Simulation summary

Within WC, the (110) face of AgCu9 intermetallic (Pmmm) (thickness t = 6.3 Å) (remark: doubtful: it includes the strain energy of another functional's geometry) is found to have a specific surface energy of 1.80 J/m².
The (100) face of Ti3Ag intermetallic (P4/nmm) (thickness t = 8.6 Å) was studied in SCAN+rVV10, where its work function Φ equals 3.61 eV.
Within optPBE-vdW, the (010) surface of TiCoSn (Pnma) (8.1 Å film) is found to have a DOS within ~0.2 eV of EF of 1.089 states/eV per atom.
Ta substituting for V in NbVO5 (Pnma) (1 in 4) was studied in r²SCAN, where its calculated largest gap near EF equals 2.430 eV and its calculated gap between the highest occupied and lowest unoccupied levels equals 2.430 eV.
Within r²SCAN, the (10-10) face of Y3RhIn2Al3 intermetallic (P-62m) (thickness t = 12.3 Å) is found to have a work function Φ of 3.51 eV.
Within r²SCAN, Pt substituting for Ni in Ni2As (Fm-3m) (1 in 16) is found to have an a of 5.456 angstrom, an avg. dopant–NN distance (4 neighbors) of 2.454 angstrom and a ΔV_atom/V_atom of 1.974 %.
AgSTeY (P2_1) was studied in RS-DDH, where its calculated band gap Eg equals 1.40 eV.
Within HSE12s, a (110) film of Au2Al (about 10 Å thick, with Hg for the outermost Au) is found to have a calculated band gap Eg of 0.00 eV.
The (101) surface of CaNiAgGe (P4/nmm) (11.0 Å film) was studied in HSE06, where its calculated band gap Eg equals 0.00 eV.
Within GAM, the (110) face of Sc2TiZn3 intermetallic (P4/mmm) (thickness t = 9.1 Å) is found to have a DOS within ~0.2 eV of EF of 1.279 states/eV per atom.
Within PBEsol, the (110) face of RuIr2Co intermetallic (P4/mmm) (thickness t = 5.7 Å) is found to have a work function Φ of 5.28 eV.
Within HISS, the (100) face of Pt4CuGa intermetallic (C2/m) (thickness t = 11.0 Å) is found to have a work function Φ of 5.74 eV.
Sr3Ga8 intermetallic (P-1) was studied in v2-sregTM, where its DOS within ~0.4 eV of EF equals 0.386 states/eV per atom.
Within BEEF-vdW, Nb substituting for Re in Ba2CoReO6 (Fm-3m) (1 in 4) (remark: not the ground state) is found to have a net magnetic moment of the simulation cell (spin only) of 10 Bohr magnetons and a highest spin moment of any atom of 2.509 Bohr magnetons.
The neutral Pt_{i} defect in rubidium platinum arsenide (Rb2PtAs2) (C2/c) (30-atom supercell) was studied in HSE06, where its calculated largest gap near EF equals 1.127 eV and its calculated gap between the highest occupied and lowest unoccupied levels equals 1.127 eV.
Within PET-OMat-S (machine-learned potential), CoFe3Mn4Ni4Pd4 (P2/m) is found to have an arithmetic mean of the Voigt and Reuss shear moduli of 52.78 GPa, a Young's modulus (Voigt–Reuss–Hill average) of 135.0 GPa, a maximum zone-centre vibrational frequency of the computational cell of 288.4 cm^-1, an enthalpy of mixing ΔH_mix from the R-3m end members CoPdMnNi and FePdMnNi of -7.427 meV per atom, an isotropic Poisson ratio (VRH) of 0.279 and a vL (polycrystal) of 4.379 km/s.
Within r2SCAN+rVV10, the neutral Co_{Pt} defect in FeCo2Pt intermetallic (P4/mmm) (32-atom supercell) is found to have a DOS within ~0.4 eV of EF of 0.697 states/eV per atom, an electron spin polarization in an energy window around EF of -65.55 %, a net magnetic moment of the simulation cell (spin only) of 58.89 Bohr magnetons and a highest spin moment of any atom of 3.176 Bohr magnetons.
Within PBEsol, the Eu_{La} defect in low-temperature orthorhombic La2NiO4 (25% Eu doping) is found to have an a of 5.333 angstrom, a b of 12.49 angstrom, a unit-cell edge length c of 5.333 angstrom, an avg. dopant–NN distance (9 neighbors) of 2.599 angstrom and a ΔV_atom/V_atom of -2.091 %.
A 2D form of S4SnTe (C2/m) (layer count 1) was studied in r2SCAN+D3(BJ), where its IP equals 6.11 eV.
MnGeTe3 (R-3) was studied in r²SCAN, where its net magnetization equals 0.80 μB/atom.
The (11-20) face of indium gold antimonide (InAu2Sb) (P-6m2) (thickness t = 6.5 Å) was studied in LDA (remark: doubtful: it includes the strain energy of another functional's geometry), where its specific surface energy equals 0.99 J/m².
the (010) As3Ga3In2Sb2 surface (Cm) (thickness t = 8.5 Å) was studied in PET-OMat-S (machine-learned potential), where its specific surface energy equals 0.42 J/m².
Within HSE06, the Pb_{Ge} defect in Be2GeP4Sn (I-4) (1 in every 4 substituted) is found to have a ΔE_sub of 1.17 eV.
ScGaAl (P-6m2) was studied in r2SCAN+SOC, where its DOS within ~0.4 eV of EF equals 0.343 states/eV per atom.
Within RS-DDH, the Mg_{Ta} defect in barium lanthanum tantalum oxide (Ba2LaTaO6) (R-3) (1 in every 4 substituted) is found to have a calculated largest gap near EF of 3.764 eV, a calculated gap between the highest occupied and lowest unoccupied levels of 0.677 eV, a net magnetic moment of the simulation cell (spin only) of 3 Bohr magnetons and a highest spin moment of any atom of 0.471 Bohr magnetons.
The (100) surface of La6ZnIn (I4/mmm) (13.2 Å film) was studied in PBEsol, where its specific surface energy equals 0.79 J/m².
The C_{N} defect (site 1 of 4) in hafnium zirconium nitride (HfZr6N7) (I4/mmm) (14.3% C doping) was studied in TM, where its DOS within ~0.4 eV of EF equals 0.305 states/eV per atom.
CaPd2Ga3 intermetallic (P6/mmm) was studied in HISS, where its DOS within ~0.4 eV of EF equals 0.332 states/eV per atom.
The Ga_{Sn} defect in Ba3Rh4Sn4 intermetallic (I-42m) (1 in every 12 substituted) was studied in vdW-DF3-opt2, where its DOS within ~0.4 eV of EF equals 0.591 states/eV per atom.
Within PET-OMat-S (machine-learned potential), the (010) face of Y3Ir intermetallic (Pnma) (thickness t = 4.6 Å) is found to have a specific surface energy of 0.85 J/m².
The neutral V_{C} defect in cubic diamond (C) (54-atom cell, μi = μi(pure element)) was studied in MACE-MPA-0 (machine-learned potential), where its ΔEf equals 4.51 eV. Experiment gives C (graphite, P63/mmc) a vacancy formation energy of 7 eV (for C).
Within AM05, the Ba_{Cs} defect (site 2 of 3) in cesium potassium sulfide (Cs3KS2) (P-4m2) (1 in every 12 substituted) (remark: doubtful: it includes the strain energy of another functional's geometry) is found to have a ΔE_sub of 0.12 eV.